We ran r2SCAN+U+rVV10 on LiVCl4 in P-1 and found that its E_exf is 12.2 meV/Å², its exfoliation energy is 45 meV atom⁻¹, its monolayer E_vac − E_VBM is 7.30 eV and its electron affinity of the monolayer is 5.83 eV.
When NbPt₂Se₃ in P2₁/m is calculated with r2SCAN+rVV10, the E_exf is 23.8 meV/Å², the exfoliation energy is 74 meV atom⁻¹, the interlayer binding energy for an energetically more favourable stacking is 24.9 meV/Å², the N(E_F) of the monolayer is 0.43 per eV per atom and the Φ_monolayer is 5.17 eV.
We ran r2SCAN+rVV10 on C₁₂H₂₂CaO₁₄ in C2 and found that its E_exf is 20.2 meV/Å², its exfoliation energy is 18 meV atom⁻¹, its monolayer E_vac − E_VBM is 6.17 eV and its electron affinity of the monolayer is 0.80 eV.
We ran r2SCAN+rVV10 on YSiTe3 in P-31m and found that its E_exf is 15.3 meV/Å², its exfoliation energy is 69 meV atom⁻¹ and its interlayer binding energy for an energetically more favourable stacking is 15.5 meV/Å².
We ran r2SCAN+rVV10 on GeAs₂Te₄ in R3̄m and found that its E_exf is 21.0 meV/Å², its exfoliation energy is 43 meV atom⁻¹ and its monolayer E_vac − E_VBM is 4.84 eV.
When Sn3WO6 in C2/c is calculated with r2SCAN+rVV10, the E_exf is 32.7 meV/Å², the exfoliation energy is 83 meV atom⁻¹, the monolayer E_vac − E_VBM is 6.06 eV and the electron affinity of the monolayer is 3.99 eV.
When C₈H₁₂CuN₄O₆V₂ in P2₁/c is calculated with r2SCAN+rVV10, the E_exf is 18.0 meV/Å², the exfoliation energy is 25 meV atom⁻¹, the monolayer E_vac − E_VBM is 5.30 eV and the electron affinity of the monolayer is 3.48 eV.
We ran r2SCAN+rVV10 on GdPSe₃S in P1̄ and found that its E_exf is 15.4 meV/Å², its exfoliation energy is 57 meV atom⁻¹, its monolayer E_vac − E_VBM is 6.40 eV and its electron affinity of the monolayer is 4.34 eV.
When Ta₂PdSe₄S₂ in C2/m is calculated with r2SCAN+rVV10, the E_exf is 22.8 meV/Å², the exfoliation energy is 80 meV atom⁻¹, the N(E_F) of the monolayer is 0.17 per eV per atom, the band overlap energy of an isolated layer is 0.38 eV and the Φ_monolayer is 5.36 eV.
We ran r2SCAN+rVV10 on Tl₂(SeO₃)₃ in P2₁/c and found that its E_exf is 20.7 meV/Å², its exfoliation energy is 38 meV atom⁻¹, its monolayer E_vac − E_VBM is 7.12 eV and its electron affinity of the monolayer is 4.07 eV.
We ran r2SCAN+rVV10 on La₂CoSi in R3m and found that its E_exf is 59.3 meV/Å², its exfoliation energy is 217 meV atom⁻¹, its N(E_F) of the monolayer is 0.44 per eV per atom and its Φ_monolayer is 3.00 eV.
We ran r2SCAN+rVV10 on ReOF₂ in C2/m and found that its E_exf is 18.0 meV/Å², its exfoliation energy is 45 meV atom⁻¹, its N(E_F) of the monolayer is 0.15 per eV per atom, its Φ_monolayer is 7.17 eV and its out-of-plane distance between a layer's outermost nuclei is 4.57 Å.
When Cs₂PuAs₂O₆ in C2/m is calculated with r2SCAN+rVV10, the E_exf is 9.2 meV/Å², the exfoliation energy is 27 meV atom⁻¹ and the interlayer binding energy for an energetically more favourable stacking is 11.3 meV/Å².
When RhSeBr in C2/m is calculated with r2SCAN+rVV10, the E_exf is 18.1 meV/Å², the exfoliation energy is 70 meV atom⁻¹, the monolayer E_vac − E_VBM is 5.87 eV, the electron affinity of the monolayer is 4.49 eV and the out-of-plane distance between a layer's outermost nuclei is 2.99 Å.
We ran r2SCAN+rVV10 on YPuBr6 in C2 and found that its E_exf is 10.0 meV/Å², its exfoliation energy is 56 meV atom⁻¹ and its monolayer E_vac − E_VBM is 6.08 eV.
When BaSrZn in P4/nmm is calculated with r2SCAN+rVV10, the E_exf is 46.1 meV/Å², the exfoliation energy is 248 meV atom⁻¹, the N(E_F) of the monolayer is 0.71 per eV per atom, the vacuum potential jump across the isolated layer is 0.17 eV and the out-of-plane distance between a layer's outermost nuclei is 3.75 Å.